Calculated properties

DFT-r2SCAN run on cubic La4 Ni1 Zn1 (space group F-43m) finished: La 5d PDOS at EF (states/eV/La atom) = 0.95, La 4f PDOS at EF (states/eV/La atom) = 0.092, Ni 3d PDOS at EF (states/eV/Ni atom) = 0.30, Zn 3d PDOS at EF (states/eV/Zn atom) = 0.011
DFT-r2SCAN run on orthorhombic Au2 La1 Si4 Y2 Zn2 (space group Immm) finished: La 5d PDOS at EF (states/eV/La atom) = 0.70, La 4f PDOS at EF (states/eV/La atom) = 0.061, Y 4d PDOS at EF (states/eV/Y atom) = 0.61, Au 5d PDOS at EF (states/eV/Au atom) = 0.098, Zn 3d PDOS at EF (states/eV/Zn atom) = 0.015, Si 3p PDOS at EF (states/eV/Si atom) = 0.19
DFT-r2SCAN run on rhombohedral Al2 Ir1 Sr1 (space group R3m) finished: Sr 4d PDOS at EF (states/eV/Sr atom) = 0.33, Ir 5d PDOS at EF (states/eV/Ir atom) = 0.32, Al 3p PDOS at EF (states/eV/Al atom) = 0.33
DFT-r2SCAN run on cubic C1 Co1 Ga2 Ta3 (space group Fd-3m) finished: Ta 5d PDOS at EF (states/eV/Ta atom) = 0.45, Co 3d PDOS at EF (states/eV/Co atom) = 0.89, Ga 4s PDOS at EF (states/eV/Ga atom) = 0.007, Ga 4p PDOS at EF (states/eV/Ga atom) = 0.065, C 2p PDOS at EF (states/eV/C atom) = 0.096
DFT-r2SCAN run on ScPd2Ge3 (space group I4/mmm) finished: Sc 3d PDOS at EF (states/eV/Sc atom) = 0.72, Pd 4d PDOS at EF (states/eV/Pd atom) = 0.40, Ge 4s PDOS at EF (states/eV/Ge atom) = 0.037, Ge 4p PDOS at EF (states/eV/Ge atom) = 0.29
DFT-r2SCAN run on orthorhombic Ba1 Rh2 Sn2 (space group Fddd) finished: Ba 5d PDOS at EF (states/eV/Ba atom) = 0.42, Rh 4d PDOS at EF (states/eV/Rh atom) = 0.80, Sn 5s PDOS at EF (states/eV/Sn atom) = 0.045, Sn 5p PDOS at EF (states/eV/Sn atom) = 0.50
DFT-r2SCAN run on orthorhombic Al1 In1 Y3 (space group Cmcm) finished: Y 4d PDOS at EF (states/eV/Y atom) = 0.73, In 5s PDOS at EF (states/eV/In atom) = 0.033, In 5p PDOS at EF (states/eV/In atom) = 0.19, Al 3p PDOS at EF (states/eV/Al atom) = 0.22
DFT-r2SCAN run on CsCl-type NdCd finished: Nd 5d PDOS at EF (states/eV/Nd atom) = 1.37, Cd 4d PDOS at EF (states/eV/Cd atom) = 0.013
DFT-r2SCAN run on orthorhombic Au2 La2 Si3 (space group Cmcm) finished: La 5d PDOS at EF (states/eV/La atom) = 0.34, La 4f PDOS at EF (states/eV/La atom) = 0.080, Au 5d PDOS at EF (states/eV/Au atom) = 0.071, Si 3p PDOS at EF (states/eV/Si atom) = 0.16
DFT-r2SCAN run on Cu3Ni3S8 (space group R-3m) finished: Cu 3d PDOS at EF (states/eV/Cu atom) = 0.41, Ni 3d PDOS at EF (states/eV/Ni atom) = 0.45, S 3p PDOS at EF (states/eV/S atom) = 0.55
DFT-r2SCAN run on ZnIn7 (space group Fm-3m) finished: Zn 3d PDOS at EF (states/eV/Zn atom) = 0.005, In 5s PDOS at EF (states/eV/In atom) = 0.13, In 5p PDOS at EF (states/eV/In atom) = 0.27
DFT-r2SCAN run on tetragonal Ag1 Pt3 Si4 Y2 (space group P-4m2) finished: Y 4d PDOS at EF (states/eV/Y atom) = 0.55, Pt 5d PDOS at EF (states/eV/Pt atom) = 0.21, Ag 4d PDOS at EF (states/eV/Ag atom) = 0.089, Si 3p PDOS at EF (states/eV/Si atom) = 0.30
DFT-r2SCAN run on V2RhAu (space group P4/mmm) finished: V 3d PDOS at EF (states/eV/V atom) = 1.15, Rh 4d PDOS at EF (states/eV/Rh atom) = 0.55, Au 5d PDOS at EF (states/eV/Au atom) = 0.18
DFT-r2SCAN run on tetragonal Rh3 Sn1 (space group I4/mmm) finished: Rh 4d PDOS at EF (states/eV/Rh atom) = 1.07, Sn 5s PDOS at EF (states/eV/Sn atom) = 0.042, Sn 5p PDOS at EF (states/eV/Sn atom) = 0.15
DFT-r2SCAN run on orthorhombic In5 Sn6 Sr4 (space group Cmc2_1) finished: Sr 4d PDOS at EF (states/eV/Sr atom) = 0.19, In 5s PDOS at EF (states/eV/In atom) = 0.13, In 5p PDOS at EF (states/eV/In atom) = 0.14, Sn 5s PDOS at EF (states/eV/Sn atom) = 0.022, Sn 5p PDOS at EF (states/eV/Sn atom) = 0.25
DFT-r2SCAN run on rhombohedral Ni3 Rh3 Zn1 (space group R-3) finished: Ni 3d PDOS at EF (states/eV/Ni atom) = 0.84, Rh 4d PDOS at EF (states/eV/Rh atom) = 1.02, Zn 3d PDOS at EF (states/eV/Zn atom) = 0.019
DFT-r2SCAN run on rhombohedral As1 Bi1 Hf2 (space group R3m) finished: Hf 5d PDOS at EF (states/eV/Hf atom) = 0.13, Bi 6s PDOS at EF (states/eV/Bi atom) = 0.001, Bi 6p PDOS at EF (states/eV/Bi atom) = 0.016, As 4s PDOS at EF (states/eV/As atom) = 0.00, As 4p PDOS at EF (states/eV/As atom) = 0.007
DFT-r2SCAN run on rhombohedral Ir2 Pt1 Rh1 (space group R3m) finished: Rh 4d PDOS at EF (states/eV/Rh atom) = 1.34, Ir 5d PDOS at EF (states/eV/Ir atom) = 0.99, Pt 5d PDOS at EF (states/eV/Pt atom) = 1.05
DFT-r2SCAN run on monoclinic Al2 Au8 V1 (space group Cm) finished: V 3d PDOS at EF (states/eV/V atom) = 1.04, Au 5d PDOS at EF (states/eV/Au atom) = 0.076, Al 3p PDOS at EF (states/eV/Al atom) = 0.33
r2SCAN+rVV10 run on orthorhombic Bi3 Sr1 (space group Immm) finished: Sr 4d PDOS at EF (states/eV/Sr atom) = 0.26, Bi 6s PDOS at EF (states/eV/Bi atom) = 0.029, Bi 6p PDOS at EF (states/eV/Bi atom) = 0.52
r2SCAN+rVV10 run on monoclinic As1 La6 P2 Te3 (space group C2/m) finished: La 5d PDOS at EF (states/eV/La atom) = 0.66, La 4f PDOS at EF (states/eV/La atom) = 0.090, As 4s PDOS at EF (states/eV/As atom) = 0.002, As 4p PDOS at EF (states/eV/As atom) = 0.067, P 3p PDOS at EF (states/eV/P atom) = 0.052, Te 5s PDOS at EF (states/eV/Te atom) = 0.002
r2SCAN+rVV10 run on Y6CoTe5 (space group C2/m) finished: Y 4d PDOS at EF (states/eV/Y atom) = 0.30, Co 3d PDOS at EF (states/eV/Co atom) = 0.19, Te 5s PDOS at EF (states/eV/Te atom) = 0.002, Te 5p PDOS at EF (states/eV/Te atom) = 0.033
DFT-r2SCAN run on tetragonal Au12 Cu3 Zn1 (space group P4/mmm) finished: Cu 3d PDOS at EF (states/eV/Cu atom) = 0.069, Au 5d PDOS at EF (states/eV/Au atom) = 0.10, Zn 3d PDOS at EF (states/eV/Zn atom) = 0.003
DFT-r2SCAN run on tetragonal Hf2 Ir1 Nb1 (space group P4/mmm) finished: Hf 5d PDOS at EF (states/eV/Hf atom) = 0.77, Nb 4d PDOS at EF (states/eV/Nb atom) = 1.08, Ir 5d PDOS at EF (states/eV/Ir atom) = 0.61